First-principles data

AuAg3(11-20) surface in R-3m, thickness t = 5.7 Å | EAM (force field) | surface energy: 1.09 J/m2
WMoC(001) surface in P21212, thickness t = 6.0 Å | DFT (PBEsol) | surface energy: 3.65 J/m2